Crystal & System & Theory & Remark & Result \\
\hline
a-SiO2 (4.1 OH/nm²) & Cl atom (bonded to In; one of 2 alike) of intact adsorbed InCl3, adsorbed at an areal density of 0.69/nm² & r2SCAN ΔSCF on r2SCAN+rVV10 geometries & not checked against measurements; one small patch, and a learned potential made the glass; the surface is metastable, as it has a lower form & Cl 2p3/2 core-level shift (CLS) from the line of Cl bound to In in gas-phase InCl3 -1.26 eV; Cl 2p3/2 initial-state shift vs. In-bound Cl in InCl3(g) -0.73 eV; Cl 2p3/2 core-level shift minus its initial-state part, relative to Cl bonded to In in gas-phase InCl3 -0.53 eV \\
amorphous InGaZnO4 of low density (5.24 g/cm³) & O atom (bonded to 1 Ga and 2 Zn; 3.02 Å from the defect) at an O vacancy holding two H (charge 0; as two H on metals; the missing O was bonded to 2 Ga and 1 Zn; nearest metals Ga at 1.7 Å, Ga at 1.9 Å, Zn at 3.4 Å, In at 3.9 Å and Ga at 4.1 Å) & HSE06 on r2SCAN geometries & such values missed their lab check; a learned potential made the glass & ¹⁷O quadrupolar coupling constant C_Q 4.83 MHz \\